Computed values

vdW-DF-cx predicts that ScGe₂SbTe₅ [No. 156] (-1.5% equibiaxial strain in (0001)) has a calculated bandgap of 0.39 eV.

PET-MAD-S 1.6 (machine-learned potential) predicts that CuAl [Pm-3m] (on the lattice of NiAl) has a modulus of rigidity (Hill average) of 53.66 GPa, a Young's modulus E in the Hill approximation of 146.9 GPa, a C11 of 207.8 GPa, a C12 of 175.7 GPa and a C44 of 113.1 GPa. When unstrained CuAl (body-centred orthorhombic) is measured, the Young's modulus is 138 GPa.